Calculations on YCu4In (space group F-43m) with r2SCAN meta-GGA yield a shortest Cu–Cu distance of 2.53 angstrom, a nearest-neighbour Cu–In distance of 2.97 angstrom and a nearest-neighbour Y–Cu distance of 2.98 angstrom.

With r2SCAN+U, we obtain for RaMnP2O7 (space group P-1) a nearest-neighbour P–O distance of 1.49 angstrom, a nearest-neighbour Mn–O distance of 2.08 angstrom and a nearest-neighbour Ra–O distance of 2.80 angstrom.

With r2SCAN meta-GGA, we obtain for TbZnSn2 (space group P4/nmm) a nearest-neighbour Zn–Sn distance of 2.79 angstrom, a shortest Sn–Sn distance of 3.06 angstrom and a nearest-neighbour Tb–Sn distance of 3.14 angstrom.

With r2SCAN meta-GGA, we obtain for Ta14W (space group P42/mnm) a shortest Ta–Ta distance of 2.65 angstrom and a nearest-neighbour Ta–W distance of 2.72 angstrom.

Calculations on TaRu6In5 (space group Cmmm) with r2SCAN meta-GGA yield a nearest-neighbour Ta–Ru distance of 2.71 angstrom and a nearest-neighbour Ru–In distance of 2.74 angstrom.

With r2SCAN meta-GGA, we obtain for ScMgRh4Ga2 (space group P4/mmm) a nearest-neighbour Mg–Rh distance of 2.64 angstrom, a nearest-neighbour Rh–Ga distance of 2.64 angstrom and a nearest-neighbour Sc–Rh distance of 2.67 angstrom.

With r2SCAN meta-GGA, we obtain for Li2CeS3 (space group C2/m) a nearest-neighbour Li–S distance of 2.68 angstrom and a nearest-neighbour Ce–S distance of 2.71 angstrom.

With r2SCAN meta-GGA, we obtain for Ti2MnAl (space group P4/mmm) a nearest-neighbour Ti–Mn distance of 2.57 angstrom and a nearest-neighbour Ti–Al distance of 2.75 angstrom.

With r2SCAN+U, we obtain for Bi3FeMo2O12 (space group C2/c) a nearest-neighbour Mo–O distance of 1.76 angstrom, a nearest-neighbour Fe–O distance of 1.91 angstrom and a nearest-neighbour Bi–O distance of 2.20 angstrom.

Calculations on Cm2CF2 (space group P-3m1) with r2SCAN meta-GGA yield a closest curium–fluorine separation of 2.47 angstrom and a closest curium–carbon separation of 2.59 angstrom.

Calculations on CuTa2O6 (space group P-1) with r2SCAN+U yield a nearest-neighbour Ta–O distance of 1.80 angstrom and a nearest-neighbour Cu–O distance of 1.96 angstrom.

Calculations on Cs2CoBr2F2 (space group C2/m) with r2SCAN+U+rVV10 yield a nearest-neighbour Co–F distance of 1.91 angstrom, a nearest-neighbour Co–Br distance of 2.75 angstrom and a nearest-neighbour Cs–F distance of 2.86 angstrom.

Calculations on RhV3S6 (space group P-1) with r2SCAN meta-GGA yield a nearest-neighbour V–S distance of 2.36 angstrom and a nearest-neighbour Rh–S distance of 2.39 angstrom.

With r2SCAN+rVV10, we obtain for Cs2Pd2UTe4 (space group C2/m) a nearest-neighbour Pd–Te distance of 2.67 angstrom, a nearest-neighbour U–Te distance of 3.03 angstrom and a nearest-neighbour Cs–Te distance of 3.72 angstrom.

Calculations on K5AuAs2 (space group P63/mmc) with r2SCAN+rVV10 yield a nearest-neighbour Au–As distance of 2.48 angstrom, a nearest-neighbour K–As distance of 3.27 angstrom and a nearest-neighbour K–Au distance of 3.28 angstrom.

With r2SCAN meta-GGA, we obtain for Nb3Mn8Ru (space group P3m1) a shortest Mn–Mn distance of 2.41 angstrom, a nearest-neighbour Nb–Ru distance of 2.83 angstrom and a nearest-neighbour Nb–Mn distance of 2.84 angstrom.

With r2SCAN+U, we obtain for BaLaBiNiO6 (space group P1) a nearest-neighbour Ni–O distance of 2.06 angstrom, a nearest-neighbour Bi–O distance of 2.09 angstrom, a nearest-neighbour La–O distance of 2.45 angstrom and a nearest-neighbour Ba–O distance of 2.62 angstrom.

Calculations on Ba2Mo2F11 (space group P32) with r2SCAN+U yield a nearest-neighbour Mo–F distance of 1.92 angstrom and a nearest-neighbour Ba–F distance of 2.41 angstrom.

With r2SCAN meta-GGA, we obtain for GdMoO4Br (space group P-1) a nearest-neighbour Mo–O distance of 1.74 angstrom, a nearest-neighbour Gd–O distance of 2.31 angstrom and a nearest-neighbour Gd–Br distance of 2.91 angstrom.

With r2SCAN meta-GGA, we obtain for Ca2Ir2Ga3Sn (space group Cm) a nearest-neighbour Ir–Ga distance of 2.54 angstrom, a nearest-neighbour Ir–Sn distance of 2.68 angstrom and a nearest-neighbour Ca–Ir distance of 2.90 angstrom.

With r2SCAN+rVV10, we obtain for HF (space group Cmcm) a nearest-neighbour H–F distance of 0.94 angstrom.

Calculations on RhF4 (space group P21/c) with r2SCAN+rVV10 yield a nearest-neighbour Rh–F distance of 1.85 angstrom.

With r2SCAN meta-GGA, we obtain for Sc2ZrN3 (space group P-3m1) a nearest-neighbour Sc–N distance of 2.25 angstrom and a nearest-neighbour Zr–N distance of 2.27 angstrom.

Calculations on RhIr2InB (space group P4/mmm) with r2SCAN meta-GGA yield a nearest-neighbour Ir–B distance of 2.06 angstrom, a nearest-neighbour Rh–B distance of 2.07 angstrom and a nearest-neighbour Rh–In distance of 2.92 angstrom.

With r2SCAN+rVV10, we obtain for Ba2SiAs3 (space group Cmce) a nearest-neighbour Si–As distance of 2.29 angstrom and a nearest-neighbour Ba–As distance of 3.27 angstrom.

Calculations on La5Bi4S (space group Immm) with r2SCAN+rVV10 yield a nearest-neighbour La–S distance of 3.09 angstrom and a nearest-neighbour La–Bi distance of 3.23 angstrom.

Calculations on Y2NbMnSi2 (space group P-4m2) with r2SCAN meta-GGA yield a nearest-neighbour Mn–Si distance of 2.65 angstrom, a nearest-neighbour Nb–Si distance of 2.65 angstrom and a nearest-neighbour Y–Si distance of 2.96 angstrom.

Calculations on CrMnPtGa (space group F-43m) with r2SCAN meta-GGA yield a nearest-neighbour Cr–Ga distance of 2.66 angstrom, a nearest-neighbour Cr–Mn distance of 2.66 angstrom and a nearest-neighbour Mn–Pt distance of 2.66 angstrom.

With r2SCAN+rVV10, we obtain for LaAc2P3 (space group Immm) a nearest-neighbour La–P distance of 3.05 angstrom and a nearest-neighbour Ac–P distance of 3.11 angstrom.

Calculations on CrP2O6 (space group C2/c) with r2SCAN+U yield a nearest-neighbour P–O distance of 1.49 angstrom and a nearest-neighbour Cr–O distance of 1.99 angstrom.

Calculations on Hf2ZrPd2Cu2As4 (space group Pm) with r2SCAN meta-GGA yield a nearest-neighbour Cu–As distance of 2.38 angstrom, a nearest-neighbour Pd–As distance of 2.49 angstrom, a nearest-neighbour Hf–As distance of 2.63 angstrom and a nearest-neighbour Zr–As distance of 2.73 angstrom.

With r2SCAN meta-GGA, we obtain for Eu2Sn3O8 (space group C2/m) a nearest-neighbour Sn–O distance of 2.06 angstrom and a nearest-neighbour Eu–O distance of 2.40 angstrom.